DFT results

Calculations on Ni$_2$CaGe$_2$ (space group No. 139) with RPBE (remark: not checked against measurements) yield a combined area of the spin-up and spin-down Fermi surfaces of 30.3 Å⁻², a ⟨v$_F$⟩ of 5.36 ×10⁵ m/s and a g(E$_F$), electronic density of states per atom at the Fermi level of 0.639 states/(eV atom).

Calculations on Pd$_2$LaSi$_2$ (space group No. 139) with HSE (remark: not checked against measurements) yield a combined area of the spin-up and spin-down Fermi surfaces of 25.0 Å⁻², a ⟨v$_F$⟩ of 8.26 ×10⁵ m/s and a g(E$_F$), electronic density of states per atom at the Fermi level of 0.357 states/(eV atom).

With TASK, we obtain for Pd$_2$LuSi$_2$ (space group No. 139) (remark: not checked against measurements) a combined area of the spin-up and spin-down Fermi surfaces of 27.6 Å⁻², a ⟨v$_F$⟩ of 7.77 ×10⁵ m/s and a g(E$_F$), electronic density of states per atom at the Fermi level of 0.374 states/(eV atom).

Calculations on ordered PtCd$_{0.5}$Zn$_{0.5}$ (space group No. 123) with GGA-PBEsol (remark: not checked against measurements) yield a combined area of the spin-up and spin-down Fermi surfaces of 26.9 Å⁻², a ⟨v$_F$⟩ of 11.6 ×10⁵ m/s and a g(E$_F$), electronic density of states per atom at the Fermi level of 0.237 states/(eV atom).

With r²SCAN, we obtain for LiIrGa2 (space group Fm-3m) (remark: not checked against measurements) a combined area of the spin-up and spin-down Fermi surfaces of 36.9 Å⁻², a ⟨v$_F$⟩ of 9.60 ×10⁵ m/s and a g(E$_F$), electronic density of states per atom at the Fermi level of 0.355 states/(eV atom).

Calculations on CrB-type NbB (space group No. 63) with TASK (remark: not checked against measurements) yield a combined area of the spin-up and spin-down Fermi surfaces of 21.3 Å⁻², a ⟨v$_F$⟩ of 7.40 ×10⁵ m/s and a g(E$_F$), electronic density of states per atom at the Fermi level of 0.215 states/(eV atom).

With r²SCAN, we obtain for NiAs-type SnIr (remark: not checked against measurements) a combined area of the spin-up and spin-down Fermi surfaces of 27.4 Å⁻², a ⟨v$_F$⟩ of 9.48 ×10⁵ m/s and a g(E$_F$), electronic density of states per atom at the Fermi level of 0.366 states/(eV atom).

Calculations on NaCl-type YS with r²SCAN (remark: not checked against measurements) yield a combined area of the spin-up and spin-down Fermi surfaces of 30.6 Å⁻², a ⟨v$_F$⟩ of 9.70 ×10⁵ m/s and a g(E$_F$), electronic density of states per atom at the Fermi level of 0.450 states/(eV atom).